Simulation summary

crystal & symmetry & system & method & mean outward displacement of first-shell atoms from the defect site [angstrom] & maximum change in position of a host atom [angstrom] \\
\hline
Al$_3$Ga$_2$P$_2$Sb$_3$ & R3m & neutral Ga vacancy (site 1 of 2), cell size N$_{atoms}$ = 40 & r²SCAN & -0.211 & 0.297 \\
Pd6Cu5Ge & Immm & neutral Cu vacancy (next to 8 Pd), 24-atom cell & r²SCAN & -0.052 & 0.075 \\
Mo$_2$WNbSi$_8$ & I4/mmm & neutral Mo vacancy, cell size N$_{atoms}$ = 24 & r²SCAN & -0.035 & 0.056 \\
Pt$_3$CoCa$_2$Si$_4$ & P$\bar{4}$m2 & neutral Co antisite on the Si site (site 2 of 3), cell size N$_{atoms}$ = 30 & r²SCAN & 0.083 & 0.111 \\
In$_3$CuRh$_2$La$_3$ & P31m & neutral Cu antisite on the In site, cell size N$_{atoms}$ = 27 & r²SCAN & -0.040 & 0.101 \\
V$_8$Nb$_3$Zr & P3m1 & neutral Nb vacancy (next to 3 Nb, 12 V and 1 Zr), cell size N$_{atoms}$ = 36 & r²SCAN & 0.046 & 0.100 \\
Cu$_3$Au$_2$Pt$_2$ & P$\bar{1}$ & neutral Pt antisite on the Cu site (next to 4 Au, 6 Cu and 2 Pt), cell size N$_{atoms}$ = 28 & r²SCAN & 0.021 & 0.088 \\
Pt$_{14}$MoNb & P4/mmm & neutral Pt vacancy (site 4 of 5), cell size N$_{atoms}$ = 32 & r²SCAN & -0.070 & 0.081 \\
Cd4SSe3 & P3m1 & neutral S vacancy (site 1 of 2), 48-atom cell & HSE06 & -0.302 & 0.788 \\
IrAsTe & P2$_1$3 & neutral Ir antisite on the Te site, cell size N$_{atoms}$ = 48 & r²SCAN & -0.096 & 0.185 \\
Ga$_5$In$_3$P$_5$As$_3$ & Pmm2 & neutral P vacancy (site 1 of 5), cell size N$_{atoms}$ = 32 & r²SCAN & -0.212 & 0.427 \\
NbRbAsO$_5$Cl & P4/nmm & neutral Rb vacancy, cell size N$_{atoms}$ = 36 & r²SCAN & 0.073 & 0.133 \\